LAK on r²SCAN geometries predicts that an O atom (bonded to 2 In and 1 Zn; 2.68 Å from the defect) at interstitial H (charge -1; as H on metal; nearest metals Zn at 1.6 Å, Zn at 1.7 Å, In at 3.2 Å, In at 3.2 Å and Ga at 3.3 Å) in am-InGaZnO4 (remark: such values missed their lab check; a learned potential made the glass; usually not the lowest form at this charge) has a ¹⁷O quadrupolar coupling constant C_Q of 4.66 MHz.